Computed values

Formula; Space group; System; Theory; Result
Rh₆YGe₄; P-6m2; -; r2SCAN meta-GGA; "mean absorption of a small sphere in water from 700 to 1350 nm 4.5 μm² per μm³; mean absorption of a small sphere in water from 400 to 700 nm 14.1 μm² per μm³"
PdTe3Se2; P-3m1; -; r2SCAN+rVV10; "mean absorption of a small sphere in water from 700 to 1350 nm 1.9 μm² per μm³; mean absorption of a small sphere in water from 400 to 700 nm 11.6 μm² per μm³"
In₂PdBa; Cmcm; -; r2SCAN meta-GGA; "mean absorption of a small sphere in water from 700 to 1350 nm 6.9 μm² per μm³; mean absorption of a small sphere in water from 400 to 700 nm 21.9 μm² per μm³"
Cu₂Pt₄IrRh₂; I4mm; -; r2SCAN+rVV10; "mean absorption of a small sphere in water from 700 to 1350 nm 1.8 μm² per μm³; mean absorption of a small sphere in water from 400 to 700 nm 10.6 μm² per μm³"
C15 Pt₂Y; -; -; r2SCAN+rVV10; "mean absorption of a small sphere in water from 700 to 1350 nm 5.1 μm² per μm³; mean absorption of a small sphere in water from 400 to 700 nm 11.1 μm² per μm³"
Ru₂ThSi₂; I4/mmm; -; r2SCAN meta-GGA; "mean absorption of a small sphere in water from 700 to 1350 nm 7.4 μm² per μm³; mean absorption of a small sphere in water from 400 to 700 nm 13.4 μm² per μm³"
Mg3NiPt2Sn3; P3m1; -; r2SCAN meta-GGA; "mean absorption of a small sphere in water from 700 to 1350 nm 3.0 μm² per μm³; mean absorption of a small sphere in water from 400 to 700 nm 35.7 μm² per μm³"
NiLi₂Si; R-3m; -; r2SCAN meta-GGA; "mean absorption of a small sphere in water from 700 to 1350 nm 7.7 μm² per μm³; mean absorption of a small sphere in water from 400 to 700 nm 28.9 μm² per μm³"
NiPt2Zn3Sn3; I-4m2; -; r2SCAN meta-GGA; "mean absorption of a small sphere in water from 700 to 1350 nm 2.2 μm² per μm³; mean absorption of a small sphere in water from 400 to 700 nm 25.4 μm² per μm³"
Sn₄IrSc; P4/nbm; -; r2SCAN meta-GGA; "mean absorption of a small sphere in water from 700 to 1350 nm 5.0 μm² per μm³; mean absorption of a small sphere in water from 400 to 700 nm 10.8 μm² per μm³"
Hf₂S₃; C2/m; -; r2SCAN meta-GGA; "mean absorption of a small sphere in water from 700 to 1350 nm 9.0 μm² per μm³; mean absorption of a small sphere in water from 400 to 700 nm 29.2 μm² per μm³"
ScNiSi3; Cmmm; -; r2SCAN meta-GGA; "mean absorption of a small sphere in water from 700 to 1350 nm 5.0 μm² per μm³; mean absorption of a small sphere in water from 400 to 700 nm 11.6 μm² per μm³"
CuRhRuZr; F-43m; wavelength: 633, thickness: 10; r2SCAN meta-GGA; "mean absorption of a small sphere in water from 700 to 1350 nm 3.8 μm² per μm³; mean ε2 of the transitions between bands from 800 to 2500 nm 73.8"
PdMo₃Nb₄; Im-3m; -; r2SCAN+rVV10; "mean absorption of a small sphere in water from 700 to 1350 nm 2.6 μm² per μm³; mean absorption of a small sphere in water from 400 to 700 nm 10.1 μm² per μm³"
NiSiTe; F-43m; -; r2SCAN meta-GGA; "mean absorption of a small sphere in water from 700 to 1350 nm 3.2 μm² per μm³; mean absorption of a small sphere in water from 400 to 700 nm 12.9 μm² per μm³"
Pd₂MgLu; P4/mmm; -; r2SCAN meta-GGA; "mean absorption of a small sphere in water from 700 to 1350 nm 5.1 μm² per μm³; mean absorption of a small sphere in water from 400 to 700 nm 31.5 μm² per μm³"
Pt₄Pd₃Ir₃H₂; R-3m; -; r2SCAN meta-GGA; "mean absorption of a small sphere in water from 700 to 1350 nm 1.9 μm² per μm³; mean absorption of a small sphere in water from 400 to 700 nm 11.4 μm² per μm³"
K3BaMgSi; P4/nmm; -; r2SCAN meta-GGA; "mean absorption of a small sphere in water from 700 to 1350 nm 25.9 μm² per μm³; mean absorption of a small sphere in water from 400 to 700 nm 32.7 μm² per μm³"
CsCl-type AlY; -; -; r2SCAN meta-GGA; "mean absorption of a small sphere in water from 700 to 1350 nm 2.5 μm² per μm³; mean absorption of a small sphere in water from 400 to 700 nm 11.9 μm² per μm³"
ZnPtPd₄Se; P4/mmm; -; r2SCAN meta-GGA; "mean absorption of a small sphere in water from 700 to 1350 nm 2.7 μm² per μm³; mean absorption of a small sphere in water from 400 to 700 nm 16.1 μm² per μm³"
ScZrSi4; Amm2; -; r2SCAN meta-GGA; "mean absorption of a small sphere in water from 700 to 1350 nm 4.4 μm² per μm³; mean absorption of a small sphere in water from 400 to 700 nm 11.9 μm² per μm³"
Lu2In3Sn3; R-3m; -; r2SCAN+rVV10; "mean absorption of a small sphere in water from 700 to 1350 nm 2.5 μm² per μm³; mean absorption of a small sphere in water from 400 to 700 nm 11.9 μm² per μm³"
YMg2Ni; Cmcm; -; r2SCAN meta-GGA; "mean absorption of a small sphere in water from 700 to 1350 nm 5.5 μm² per μm³; mean absorption of a small sphere in water from 400 to 700 nm 18.5 μm² per μm³"
NiLiAs; R-3m; -; r2SCAN meta-GGA; "mean absorption of a small sphere in water from 700 to 1350 nm 8.8 μm² per μm³; mean absorption of a small sphere in water from 400 to 700 nm 32.6 μm² per μm³"
CaAs9; R-3m; -; r2SCAN meta-GGA; "mean absorption of a small sphere in water from 700 to 1350 nm 1.3 μm² per μm³; mean absorption of a small sphere in water from 400 to 700 nm 3.2 μm² per μm³"
SnGa₅Ba₅; P-6m2; -; r2SCAN meta-GGA; "mean absorption of a small sphere in water from 700 to 1350 nm 4.8 μm² per μm³; mean absorption of a small sphere in water from 400 to 700 nm 13.9 μm² per μm³"
Y2Se; P-3m1; -; r2SCAN meta-GGA; "mean absorption of a small sphere in water from 700 to 1350 nm 8.7 μm² per μm³; mean absorption of a small sphere in water from 400 to 700 nm 20.2 μm² per μm³"
Al₂Pt₂Sr; I4/mmm; wavelength: 633, thickness: 10; DFT (PBEsol); "mean absorption of a small sphere in water from 700 to 1350 nm 4.3 μm² per μm³; mean ε2 of the transitions between bands from 800 to 2500 nm 31.8"
Al₂Y₃; P4/mbm; wavelength: 633, thickness: 10; DFT (PBEsol); "mean absorption of a small sphere in water from 700 to 1350 nm 8.1 μm² per μm³; mean ε2 of the transitions between bands from 800 to 2500 nm 33.1"
Ga₂NiY; Cmcm; -; r2SCAN meta-GGA; "mean absorption of a small sphere in water from 700 to 1350 nm 6.3 μm² per μm³; mean absorption of a small sphere in water from 400 to 700 nm 23.4 μm² per μm³"
Zr3Pt; Pm-3n; -; r2SCAN+rVV10; "mean absorption of a small sphere in water from 700 to 1350 nm 3.7 μm² per μm³; mean absorption of a small sphere in water from 400 to 700 nm 14.4 μm² per μm³"
V2IrB2; P4/mbm; -; r2SCAN meta-GGA; "mean absorption of a small sphere in water from 700 to 1350 nm 4.2 μm² per μm³; mean absorption of a small sphere in water from 400 to 700 nm 10.2 μm² per μm³"